Simulation summary

r2SCAN predicts that intermetallic SrPtAu11 (space group C2/m, no. 12) has a volume-normalized absorption cross section of a small nanosphere in water (400–700 nm) of 22 μm²/μm³ and a volume-normalized absorption cross section of a small nanosphere in water (700–1350 nm) of 4.7 μm²/μm³.
r2SCAN+rVV10 gives Y3Te2S2 (space group C2/m, no. 12) a volume-normalized absorption cross section of a small nanosphere in water (400–700 nm) of 7.6 μm²/μm³ and a volume-normalized absorption cross section of a small nanosphere in water (700–1350 nm) of 14 μm²/μm³.
r2SCAN gives intermetallic Ca2Au3ZnSn4 (space group P-4m2, no. 115) a volume-normalized absorption cross section of a small nanosphere in water (400–700 nm) of 14 μm²/μm³ and a volume-normalized absorption cross section of a small nanosphere in water (700–1350 nm) of 6.2 μm²/μm³.
r2SCAN gives WGa4 (space group Im-3m) a volume-normalized absorption cross section of a small nanosphere in water (400–700 nm) of 9.2 μm²/μm³ and a volume-normalized absorption cross section of a small nanosphere in water (700–1350 nm) of 3.3 μm²/μm³.
r2SCAN gives platinum oxide (Pt3O4) (space group Pm-3n, no. 223) a volume-normalized absorption cross section of a small nanosphere in water (400–700 nm) of 23 μm²/μm³ and a volume-normalized absorption cross section of a small nanosphere in water (700–1350 nm) of 15 μm²/μm³.
r2SCAN predicts that rutile PtO2 has a volume-normalized absorption cross section of a small nanosphere in water (400–700 nm) of 4.4 μm²/μm³ and a volume-normalized absorption cross section of a small nanosphere in water (700–1350 nm) of 1.7 μm²/μm³.
r2SCAN+rVV10 gives Er4Sb3 (space group I-43d) a volume-normalized absorption cross section of a small nanosphere in water (400–700 nm) of 15 μm²/μm³ and a volume-normalized absorption cross section of a small nanosphere in water (700–1350 nm) of 9.2 μm²/μm³.
r2SCAN predicts that ordered Ba0.5Ca0.5Au5 (space group Pmmm, no. 47) has a volume-normalized absorption cross section of a small nanosphere in water (400–700 nm) of 28 μm²/μm³ and a volume-normalized absorption cross section of a small nanosphere in water (700–1350 nm) of 6.4 μm²/μm³.